Simulation summary

We ran HSE06 on the (110) surface of MgInSnBi (P4mm) (9.7 Å film) (remark: doubtful: it includes the strain energy of another functional's geometry) and found that its specific surface energy is 0.35 J/m2.

When Sc6SnGeN (F-43m, #216) is calculated with PET-MAD-S 1.6 (machine-learned potential), the compression modulus is 83 GPa.

When the (11-20) surface of MgZnGa (P-6m2) (6.5 Å film) is calculated with r²SCAN+D3(BJ), the density of states within about 0.2 eV of the Fermi energy is 0.326 states/eV per atom.

When Pb at the In position in Hf2Ir2Co2InGa (P-4m2, #115) (1 out of 4) is calculated with r2SCAN, the energy of substitution is 1.17 eV.

When CuAgZnSiS2Te2 (C2, #5) is calculated with PBEsol, the volume is 22.9 Å^3/atom.

When Ac4CoCl5(100) surface (Immm, #71) (d_slab = 6.0 Å) is calculated with r2SCAN, the density of states within about 0.2 eV of the Fermi energy is 0.151 states/eV per atom.

When ordered CdS0.8Se0.2 (I-4, #82) is calculated with r2SCAN, the volume is 26.1 Å^3/atom.

We ran r2SCAN on a neutral Pd-on-Fe antisite defect in Fe2Pd (Fd-3m, #227) (24 atoms/cell) and found that its average nearest-neighbor outward relaxation at the defect site is 0.043 angstrom and its largest atomic shift in the host crystal is 0.048 angstrom.

When a neutral Ga-on-Mg antisite defect in MgZrGa6 (P4/mmm, #123) (supercell size: 32 atoms, reference: pure elements) is calculated with LDA (remark: doubtful: it includes the strain energy of another functional's geometry), the ΔEf is 0.51 eV.

When OsHBr2Cl4 (C2/m, #12) is calculated with r²SCAN+D3(BJ), the volume is 24.6 Å^3/atom.

When SrRuPF(100) surface (P4/nmm, #129) (d_slab = 4.0 Å) is calculated with HSE06, the computed lowest direct band-gap energy E_dir is 0.581 eV.

When ZrAuGaSn (Pmmm, #47) is calculated with HSE06, the density of states within about 0.4 eV of the Fermi energy is 0.362 states/eV per atom.